Calculated properties

Nb2RhS6 (space group C2/m), sheet, 1 layer
functional: rVV10
cleavage energy: 0.45 J/m2

Mg₆Zn₂SeS₅Te₂ (space group #42)
functional: LMBJ
calculated band gap: 2.61 eV

magnetite (Fe₃O₄) (space group #227), Si incorporated on the O sublattice (SiO), dopant: Si, 12.5%
functional: optB88-vdW
density of states within about 0.4 eV of the Fermi level: 0.864 states/eV per atom
spin polarisation near the Fermi level: -70.10 %
net spin moment of the cell: 17.5 μB
largest spin moment on one atom: 3.776 μB

TiCoNi₂Al₄ (space group #123), neutral Co-on-Al antisite (CoAl), relative to the pure elements, supercell of 32 atoms
functional: r²SCAN
formation energy: 1.04 eV